First-principles data

crystal & space group & system & functional & remark & result \\
\hline
Au2 Ga3 Zn1 & P4$_2$/mcm, no. 132 & - & HSE & doubtful: it includes the strain energy of another functional's geometry & energy relative to the Pn-3m order 8.340 meV/atom \\
Ag1 Al1 Co1 Cu1 & Pmmm, no. 47 & - & GGA-PBEsol & - & volume 12.8 Å³ per atom \\
HfO (hafnium(II) oxide) & P-62m, no. 189 & -3% uniaxial deformation along [11-20], cell otherwise fixed & HSE & - & computed band gap 0.46 eV \\
HfTi5C4 & P3m1 & at 12 GPa & GGA-PBEsol & - & volume 11.6 Å³ per atom \\
Pb1 Sn1 Te2 & C2/m, no. 12 & - & GGA-PBEsol & - & energy relative to the C2/m order 0.282 meV/atom \\
C$_4$H$_5$N$_3$O$_5$ & P-1, no. 2 & - & HISS & doubtful & hole mass (harmonic mean over directions) 3.199 m_e \\
Al5 Bi3 Ga2 N4 & R3m, no. 160 & - & GGA-PBEsol & - & formation energy -0.48 eV per atom \\
MnFe2PtNi2 & P4mm & - & PBEsol+SOC & doubtful & magnetic moment 0.00 μB per atom \\
Pb4Sn2S3Se3 & Cm & - & optB88-vdW & - & electron effective mass 0.16 electron masses \\
Ag3 Au2 Ni4 & C2/m, no. 12 & using the Pd$_4$Au$_2$Ag$_3$ cell parameters & r²SCAN & doubtful & density of states within about 0.2 eV of the Fermi level 0.766 states/eV per atom \\
Hf1 Mg3 Zr2 & I4/mmm, no. 139 & - & GGA-PBEsol & - & density of states within about 0.4 eV of the Fermi level 0.739 states/eV per atom \\
Au1 W3 & Pm-3n, no. 223 & - & HSE03 & - & density of states within about 0.2 eV of the Fermi level 0.525 states/eV per atom \\
matlockite-type CaFCl & - & - & PET-OMAD-S (machine-learned potential) & - & lowest optical phonon at the zone centre (negative if imaginary) 140.8 cm⁻¹ \\
Co1 La2 Ni4 Si3 & P-4m2, no. 115 & - & r²SCAN & - & density of states within about 0.2 eV of the Fermi level 0.730 states/eV per atom; spin polarisation near the Fermi level -15.27 %; largest spin moment on one atom 1.942 μB \\
Fe1 Mg1 Sc2 & P4/mmm, no. 123 & - & MACE-MPA-0 (machine-learned potential) & - & elastic constant C44 44.83 GPa; Poisson's ratio (Hill average) 0.264; longitudinal speed of sound in a polycrystal 5.525 km/s; transverse speed of sound in a polycrystal 3.131 km/s; elastic Debye temperature 385.5 K \\
Co3 Mn1 Pd1 & Imm2, no. 44 & - & SCAN+rVV10 & doubtful: it includes the strain energy of another functional's geometry & formation energy 0.08 eV per atom \\